Calculated properties

formula & space group & system & method & remark & result \\
\hline
Hf2SC MAX phase & P63/mmc & - & r2SCAN & - & D(E) averaged from about 0.2 eV below to about 0.2 eV above E$_F$ 0.163 states/eV per atom \\
selenium dioxide (SeO$_2$) & Pmc2$_1$ & biaxial ε$_∥$ = -0.75%, (100) plane & optB88-vdW & - & calculated E$_{gap}$ 3.76 eV \\
K$_2$PbHfSe$_4$ & P2/m & - & PBEsol & - & cell volume per atom 28.1 Å3/atom \\
PuAl3 & Pm-3m & - & HSE06 & not the ground state & calculated E$_{gap}$ 0.00 eV \\
SrPtCu$_4$ & P$\bar{6}$m2 & - & SevenNet-l3i5 (machine-learned potential) & without LO-TO splitting & highest-frequency Γ mode without LO–TO splitting 205 cm^-1 \\
NbTi$_2$SnS$_8$ & P3m1 & - & r2SCAN+rVV10 & - & D(E) averaged from about 0.4 eV below to about 0.4 eV above E$_F$ 0.299 states/eV per atom \\
Co$_2$PtNi & P4/mmm & biaxial ε$_∥$ = -2.4%, (001) plane & PET-OMat-S (machine-learned potential) & - & elastic strain energy 14.48 meV atom⁻¹; average in-plane normal stress (+ tensile, − compressive) -8.502 GPa \\
Mg$_2$Ge$_2$NSb$_3$ & C2 & - & r2SCAN & - & calculated E$_{gap}$ 0.19 eV \\
CrTi$_2$SiC$_4$ & P3m1 & fixed WTi$_2$SiC$_4$ cell & PBEsol+DMFT & - & largest paramagnetic-state d-shell local moment at long times 1.673 Bohr magnetons; maximum equal-time d-shell moment 2.393 Bohr magnetons \\
RbTaI$_6$ & C2/m & - & HSE06+D3 & - & mean bond length between the Rb site and its 6 nearest neighbours 3.949 Å \\
C$_9$H$_5$N & P$\bar{1}$ & - & PET-MAD-S 1.6+D3(BJ) (machine-learned potential) & - & minimum optical phonon frequency ω$_{min}$ at the Γ point (imaginary modes negative) 20.85 cm^-1 \\
Ta2Zn & Fmmm & - & SCAN & - & calculated E$_{gap}$ 0.00 eV \\
NbAlMo$_6$ & P4/mmm & (001) in-plane biaxial strain of +4.5%, no out-of-plane cell relaxation & r2SCAN & - & avg. NN distance r$_{NN}$ 2.812 Å; minimum first-shell distance around Al 2.841 Å; maximum first-shell bond length around aluminum 2.841 Å \\
SbTe2 & C2/m & on the lattice of AsTe2 & PBEsol & - & D(E) averaged from about 0.2 eV below to about 0.2 eV above E$_F$ 0.396 states/eV per atom \\
Ti$_3$MoGa$_2$ & Cmmm & - & SevenNet-l3i5 (machine-learned potential) & without LO-TO splitting & highest-frequency Γ mode without LO–TO splitting 262 cm^-1 \\
AuAs$_3$O$_6$ & P2/m & - & r2SCAN & - & cell volume per atom 13.4 Å3/atom \\